First-principles data

When TlSbP2Se6 [P2_1] is calculated with HSE06, with r2SCAN's spin-orbit correction, the calculated absorber energy bandgap (E_g) in the photodiode is 1.97 eV. We ran HSE06, with r2SCAN's spin-orbit correction on calcium niobium nitride (Ca5NbN5) [Pbcm] and found that its calculated absorber energy bandgap (E_g) in the photodiode is 2.52 eV. We ran HSE06, with r2SCAN's spin-orbit correction on CuHg2AlS4 [I-42m] (wavelength: 940, thickness: 600, diameter: 5, bias: 1.2, gap: HSE06, bands: hse06) and found that its calculated absorber energy bandgap (E_g) in the photodiode is 1.45 eV. We ran HSE06, with r2SCAN's spin-orbit correction on Bi3O2S3 [C2/m] (wavelength: 980, thickness: 1500, diameter: 20, bias: 2, gap: HSE06, bands: hse06) and found that its calculated absorber energy bandgap (E_g) in the photodiode is 0.48 eV. When MgZn4O5 [P3m1] (wavelength: 443, thickness: 2000, diameter: 50, bias: 3, gap: HSE06, bands: semilocal) is calculated with HSE06, without spin-orbit coupling, the calculated absorber energy bandgap (E_g) in the photodiode is 2.73 eV. When orthorhombic antiperovskite Ba3SiO is calculated with HSE06, with r2SCAN's spin-orbit correction, the calculated absorber energy bandgap (E_g) in the photodiode is 0.65 eV. We ran HSE06, with r2SCAN's spin-orbit correction on Nb3SBr4Cl3 [P3m1] and found that its calculated absorber energy bandgap (E_g) in the photodiode is 1.71 eV. We ran HSE06, with r2SCAN's spin-orbit correction on scandium molybdenum oxide (Sc2MoO6) [P4_2/mnm] and found that its calculated absorber energy bandgap (E_g) in the photodiode is 3.06 eV.